First-principles data

With HSE, we obtain for a pair made of substitutional Be on the Ga site and an interstitial H atom in β-gallia (global-minimum configuration found for each charge state) (remark: the supercell may bias an open shell's anisotropy; not checked against measurements) a change in formation energy per unit tensile biaxial strain in the (001) plane for charge state +1 with the Fermi level at the valence band maximum of 14 meV/% and a strain sensitivity of the charged-state formation energy at the VBM, q = +1, uniaxial tensile stress along [100], signed per unit tensile strain of -42 meV/%. With HSE, we obtain for a pair made of substitutional La on the Hf site and substitutional Ta on the Hf site in ferroelectric orthorhombic hafnium dioxide (global-minimum configuration found for each charge state) (remark: the supercell may bias an open shell's anisotropy; not checked against measurements) a change in formation energy per unit tensile biaxial strain in the (001) plane for charge state -3 with the Fermi level at the valence band maximum of -205 meV/% and a strain sensitivity of the charged-state formation energy at the VBM, q = -3, uniaxial tensile stress along [100], signed per unit tensile strain of -26 meV/%. Calculations on a pair made of substitutional Mg on the Al site and substitutional Zn on the Al site in α-aluminium oxide (global-minimum configuration found for each charge state) with HSE (remark: the supercell may bias an open shell's anisotropy; not checked against measurements) yield a change in formation energy per unit tensile biaxial strain in the (001) plane for charge state +1 with the Fermi level at the valence band maximum of -210 meV/%, a rate of change of the formation energy with uniaxial-stress tensile strain along [100], q = +1, Fermi energy at the valence band edge, lowest value over orientations of -88 meV/% and a formation energy change per unit tensile strain under [100] uniaxial stress, highest value over orientations, q = +1, EF at the valence band maximum of -58 meV/%. With HSE, we obtain for Hf on La's site next to Y on La's site in hexagonal La2O3 [P-3m1] (in its lowest form at each charge) (remark: the supercell may bias an open shell's anisotropy; not checked against measurements) a dE_f/dε for biaxial strain in the (001) plane, tension positive, q = 0 of 170 meV/%, a lowest slope of formation energy vs. tensile strain among defect orientations, uniaxial stress along [100], charge 0 of -7 meV/% and a dE_f/dε for uniaxial stress ∥ [100] (ε > 0 in tension, q = 0, max. over orientations) of 51 meV/%. With DD-r²SCAN, we obtain for S on O's site next to Sn on Si's site in alpha-quartz SiO2 [P3221] (in its lowest form at each charge) (remark: the supercell may bias an open shell's anisotropy; not checked against measurements) a change in formation energy per unit tensile biaxial strain in the (001) plane for charge state +1 with the Fermi level at the valence band maximum of -98 meV/%, a rate of change of the formation energy with uniaxial-stress tensile strain along [100], q = +1, Fermi energy at the valence band edge, lowest value over orientations of -89 meV/% and a formation energy change per unit tensile strain under [100] uniaxial stress, highest value over orientations, q = +1, EF at the valence band maximum of 25 meV/%. Calculations on Nb on Ge's site in rutile GeO2 [P42/mnm] (in its lowest form at each charge) with r²SCAN (remark: the supercell may bias an open shell's anisotropy; not checked against measurements) yield a dE_f/dε for biaxial strain in the (001) plane, tension positive, q = 0 of -90 meV/% and a formation energy change per unit tensile strain under [100] uniaxial stress, defect charge 0 of -24 meV/%.